Computed values

formula  symmetry  case  method  remark  result
gas-phase dissociative electron attachment e⁻ + Co(MeCp)(chd) → Co(MeCp)⁻ + chd  -  chd: 1,3-cyclohexadiene  r²SCAN-D4//ωB97X-D3(BJ)  not checked against measurements  thermochemical threshold Eth(0 K) 2.36 eV
Ru diffusion along the coincidence interface of Mo(001) with TiN(001)  -  matched at 8:9 surface cells, rotated by 45°, TiN strained by -0.7% and -0.7%  RPBE  the same calculation in r2SCAN missed its lab check; an idealized interface  ΔE for moving the solute from its most stable bulk Mo site to the segregation site (negative = downhill) -1.83 eV
zinc-blende CdTe  F-43m  Ti on Cd's site  G0W0 from r²SCAN + r²SCAN+rVV10 relaxation energies  spin-orbit coupling matters here, and is left out; less sure for a partly filled d or f shell; not converged with the cell's size; not checked against measurements  ε(+1/+2) − Ev 0.62 eV
Si dangling bond with three N back-bonds plus an added H atom near the interface between Si3N4 and GaN(1-100)  -  4.5 Å into the amorphous Si3N4 from interface 1  DFT-r2SCAN  one site in one model; a lower structure may be missing; not checked against measurements  hydrogen binding energy relative to the interstitial 4.6 Å inside amorphous Si3N4, with the Fermi level at the GaN valence band maximum (positive if bound) -2.85 eV; H binding energy (positive if bound) relative to interstitial H 4.6 Å into amorphous Si3N4, Fermi level at mid-gap of GaN -1.14 eV; binding energy of H referenced to interstitial H (4.6 Å into the amorphous Si3N4), Fermi energy at the CBM of GaN, positive = bound 1.23 eV
diamond cubic elemental silicon  Fd-3m  indium-cobalt pair (In_Si–Co_i), charge 0, spin 1, about C3v symmetry, nucleus: Si with 4 Si at 2.34 to 2.37 Å, 4.53 Å from the atom with the most spin, mean of 6 alike  DFT-HSE06  the isotropic part lacks core polarization  ²⁹Si Fermi contact term -4.43 MHz; anisotropic HF interaction constant b for ²⁹Si (defined by A∥ = a + 2b) -0.44 MHz
HCHO* dissociation to CH2* and O* on the Mo(110) surface at a Cp precoverage of 2.3 nm⁻²  -  1.75 nm² cell  optB88-vdW//rev-vdW-DF2  the same calculation in rev-vdW-DF2 missed its lab check on clean surfaces' barriers; any barrier to entering the layer is left out  Ea,app (from the gas-phase reactant) -1.89 eV
wurtzite AlN  P63mc  Ru on Al's site, charge -2, spin 3/2, about C3v symmetry, nucleus: Al with 4 N at 1.82 to 1.93 Å, 2.91 Å from the atom with the most spin, mean of 3 alike  DFT-HSE06  the isotropic part lacks core polarization  isotropic hyperfine parameter a for ²⁷Al 2.96 MHz; ²⁷Al dipolar hyperfine coupling b (A∥ = a_iso + 2b) 0.66 MHz
fluorinated α-Al2O3(0001), with 15.3 F per nm²  -  reaction Al* + 3 F* + CH3SH(g) → Al vacancy + AlF2(SCH3)(g) + HF(g) at a top Al atom (originally bonded to 3 O and 3 F), 1.37 nm² cell  r²SCAN+rVV10  this method missed its lab check on which materials etch  energy of the overall reaction per atom removed 5.58 eV
solid Al2(OSiMe3)2Cl4  -  molecular crystal, space group P21/c, 2 formula units per primitive cell  rev-vdW-DF2  this method missed its lab check on differences between like compounds; melting and decomposition are ignored; this method overstates metal-organics' vapor pressures, on average over tenfold; this functional's sublimation energies depend on the pseudopotentials  common logarithm of the equilibrium vapor pressure in Pa at 25 °C -1.8; common logarithm of the equilibrium vapor pressure in Pa at 50 °C -0.3; common logarithm of the equilibrium vapor pressure in Pa at 100 °C 2.0
SiHCl2 on NiSi(111) with mixed Ni/Si termination and a Me-amd precoverage of 1.9 per nm²  -  1.54 nm² cell, Me-amd: N,N'-dimethylacetamidinate  r²SCAN+rVV10//rev-vdW-DF2  the same calculation in rev-vdW-DF2 missed its lab check on clean surfaces; the layer rearranges into a higher form than its reference, and a lower one may exist; the search may have missed a lower arrangement of the layer  formation energy (gas-phase references: HCl, SiH4, H2) -2.77 eV
substitutional Al on a threefold-coordinated C site with three Si neighbors near the 4H-SiC/SiO2 interface (polar faces)  -  0.9 Å into the 4H-SiC from interface 2, the C face, (000-1), of 4H-SiC against SiO2  DFT-r2SCAN  one site in one model; includes a wider rearrangement of the stack; its depth differs with its charge; not checked against measurements  passivation reaction energy (negative if exothermic) exchanging atoms with fcc Al and graphite (Fermi level at mid-gap of 4H-SiC) 3.24 eV
c-boron nitride  -  substitutional chromium impurity at the boron site (Cr_B), charge -2, spin 5/2, about Td symmetry, nucleus: B with 4 N at 1.55 to 1.57 Å, 4.41 Å from the atom with the most spin, mean of 12 alike  r²SCAN on HSE06 geometries  -  CQ(¹¹B) -0.23 MHz; atomic spin population (Voronoi partitioning) 0.007 electrons